{"formula": "In2S2Te", "sg": "I41md, No. 109", "xc": "DFT-PBEsol", "bulk modulus [GPa]": 16}
{"formula": "Sn3Pb3Si2", "sg": "P3m1", "xc": "DFT (LDA)", "density of states within about 0.2 eV of the Fermi level [states/eV per atom]": 0.175}
{"formula": "InGa5NP4As", "sg": "R3", "xc": "MACE-MPA-0+D3(BJ) (machine-learned potential)", "elastic constant C44 [GPa]": 30.54, "highest zone-centre vibration of the computed cell [cm⁻¹]": 420.1, "energy of mixing from In6NP4As and Ga6NP4As in the R3 structure [meV/atom]": 2.833, "Poisson's ratio (Hill average)": 0.292, "Vickers hardness (empirical estimate) [GPa]": 5.641, "longitudinal speed of sound in a polycrystal [km/s]": 5.176}
{"formula": "NbPdGa", "sg": "Fmm2, No. 42", "xc": "HISS", "volume [Å³ per atom]": 15}
{"formula": "K2YBiTe4", "sg": "P2/m, No. 10", "xc": "DFT (r2SCAN)", "lowest optical phonon at the zone centre (negative if imaginary) [cm⁻¹]": 40.00, "mean electronic relative permittivity": 7.545, "long-wavelength refractive index (mean over directions)": 2.747}
{"formula": "CaY2SnO6", "sg": "R3, No. 146", "case": "under biaxial strain of +3% in the (10-10) plane", "xc": "B3PW91", "calculated smallest direct gap [eV]": 5.480}
{"formula": "ordered Al0.5Ga0.5", "sg": "R-3m, No. 166", "case": "cell parameters taken from MgGa", "xc": "DFT (r2SCAN)", "density of states within about 0.2 eV of the Fermi level [states/eV per atom]": 0.361, "mean Fermi velocity [10⁵ m/s]": 14.66, "Drude plasma energy (mean over directions) [eV]": 11.01, "Drude plasma energy (in the basal plane) [eV]": 11.00, "Drude plasma energy (along c) [eV]": 11.05, "resistivity times mean free path, ρλ (mean over directions) [10⁻¹⁶ Ω m²]": 6.483}
{"formula": "Al2SiO5", "sg": "Cmcm, No. 63", "case": "cell parameters taken from Al2TiO5", "experiment": "unstrained Al2SiO5 (sillimanite, Pnma): refractive index = 1.65 (average)", "xc": "DFT (r2SCAN)", "lowest optical phonon at the zone centre (negative if imaginary) [cm⁻¹]": 112.4, "mean electronic relative permittivity": 3.045, "long-wavelength refractive index (mean over directions)": 1.745}
{"formula": "ScNb2Si", "sg": "P4/mmm, No. 123", "case": "cell parameters taken from ScNb2Al", "xc": "PBEsol+DMFT", "largest lasting moment of a d shell in the paramagnet [μB]": 0.127, "largest instantaneous moment of a d shell [μB]": 1.732, "mass enhancement of the quasiparticles": 1.099}
{"formula": "HfZrTiS6", "sg": "Cm, No. 8", "xc": "LDA (VWN)", "calculated band gap [eV]": 0.4}
{"formula": "GaAlInBP4", "sg": "Pm", "xc": "DFT (LDA)", "volume [Å³ per atom]": 19}
{"formula": "Ta4Mo3", "sg": "P6/mmm, No. 191", "xc": "AM05", "volume [Å³ per atom]": 17}
{"formula": "LaAgGaIn", "sg": "F-43m, No. 216", "xc": "DFT-PBEsol", "lowest optical phonon at the zone centre (negative if imaginary) [cm⁻¹]": 96.50}
{"formula": "Y2Cu2Te", "sg": "P-6m2, No. 187", "xc": "PET-OMat-S (machine-learned potential)", "shear modulus (Hill average) [GPa]": 22.52, "Young's modulus (Hill average) [GPa]": 60.88, "elastic constant C11 [GPa]": 96.59, "elastic constant C12 [GPa]": 58.21, "elastic constant C13 [GPa]": 50.22, "elastic constant C33 [GPa]": 106.2}
{"formula": "TlGa4AlP6", "sg": "P3m1, No. 156", "xc": "HISS", "remark": "without LO-TO splitting", "top optical phonon [cm⁻¹]": 478}
{"formula": "V4Nb3", "sg": "I4/mmm", "xc": "DFT-PBEsol", "elastic constant C33 [GPa]": 265.0, "elastic constant C44 [GPa]": 7.40, "Poisson's ratio (Hill average)": 0.455, "longitudinal speed of sound in a polycrystal [km/s]": 5.229, "transverse speed of sound in a polycrystal [km/s]": 1.504, "elastic Debye temperature [K]": 207.2}
{"formula": "Sr4ZnS5", "sg": "I4/mmm, No. 139", "xc": "hybrid DFT (HSE06)", "calculated smallest direct gap [eV]": 2.667, "hole mass (harmonic mean over directions) [m_e]": 0.823, "shear modulus (Hill average) [GPa]": 32.87, "Young's modulus (Hill average) [GPa]": 81.52, "elastic constant C11 [GPa]": 90.97, "elastic constant C12 [GPa]": 36.46}
{"formula": "CaZn3O4", "sg": "R-3m, No. 166", "xc": "WC", "calculated smallest direct gap [eV]": 1.634}
{"formula": "ScGaCO", "sg": "P63mc, No. 186", "xc": "MACE-MPA-0 (machine-learned potential)", "lowest optical phonon at the zone centre (negative if imaginary) [cm⁻¹]": 82.81}
{"formula": "Lu3Zr2N4", "sg": "P-3m1, No. 164", "case": "cell parameters taken from Y3Zr2N4", "xc": "DFT-PBEsol", "resistivity from phonons at 300 K (in the basal plane) [μΩ cm]": 45.12, "resistivity from phonons at 300 K (along c) [μΩ cm]": 99.93, "electron-phonon coupling constant λ": 0.500, "electrons' mean free path at 300 K [nm]": 3.742}
{"formula": "CaNi2Zn2", "sg": "I4/mmm", "xc": "DFT (r2SCAN)", "lowest optical phonon at the zone centre (negative if imaginary) [cm⁻¹]": 100.8}
{"formula": "MoTiSiGe3", "sg": "C2, No. 5", "case": "under biaxial strain of -0.75% in the (010) plane", "xc": "hybrid DFT (HSE06)", "volume [Å³ per atom]": 15}
{"formula": "ScHf3C2S2", "sg": "P3m1, No. 156", "xc": "DFT-PBEsol", "elastic constant C33 [GPa]": 334.1, "elastic constant C44 [GPa]": 143.5, "Poisson's ratio (Hill average)": 0.202, "longitudinal speed of sound in a polycrystal [km/s]": 6.009, "transverse speed of sound in a polycrystal [km/s]": 3.671, "elastic Debye temperature [K]": 494.2}
{"formula": "Zr3S4Se2", "sg": "P3m1, No. 156", "xc": "evGW0@r2SCAN", "calculated smallest direct gap [eV]": 2.142}
{"formula": "AgLuZn", "sg": "P-62m, No. 189", "xc": "SevenNet-l3i5 (machine-learned potential)", "remark": "doubtful: it relaxed to a cell whose proportions differ from the given one's by over 8%", "shear modulus (Hill average) [GPa]": 20.01, "Young's modulus (Hill average) [GPa]": 55.25, "elastic constant C11 [GPa]": 109.3, "elastic constant C12 [GPa]": 64.58, "elastic constant C13 [GPa]": 68.89, "elastic constant C33 [GPa]": 79.53}
{"formula": "MnAlSn", "sg": "Pnma, No. 62", "case": "under biaxial strain of +0.8% in the (001) plane", "xc": "hybrid DFT (HSE06)", "calculated smallest direct gap [eV]": 1.897, "energy relative to the unstrained cell [meV/atom]": 1.152, "mean in-plane stress, positive in tension [GPa]": 1.480}
{"formula": "NbMo2Se2Te4", "sg": "P3m1, No. 156", "case": "under 3 GPa pressure", "xc": "rVV10", "remark": "without LO-TO splitting", "top optical phonon [cm⁻¹]": 284}
{"formula": "Mg2HfS3O", "sg": "Cm, No. 8", "xc": "hybrid DFT (HSE06)", "remark": "doubtful", "mean electron mass [electron masses]": 1.57}
{"formula": "MgCN2 (magnesium carbodiimide)", "sg": "C2/m, No. 12", "xc": "DFT (r2SCAN)", "lattice constant a [Å]": 5.638, "lattice constant b [Å]": 3.254, "lattice constant c [Å]": 5.074, "density [g/cm³]": 2.472, "mean distance to the nearest neighbour [Å]": 1.467, "mean distance from C to its 2 nearest neighbours [Å]": 1.226}
{"formula": "BaSr2Pb3S6", "sg": "C2/m, No. 12", "case": "cell parameters taken from BaCa2Pb3S6", "xc": "DFT-PBEsol", "static permittivity": 23}
{"formula": "RhPt5", "sg": "C2/m, No. 12", "case": "uniaxially strained by +1.2% along [100]", "xc": "hybrid DFT (HSE06)", "calculated band gap [eV]": 0.0}
{"formula": "LiBeZrAu", "sg": "F-43m", "xc": "PET-OMAD-S+D3(BJ) (machine-learned potential)", "remark": "without LO-TO splitting", "top optical phonon [cm⁻¹]": 408}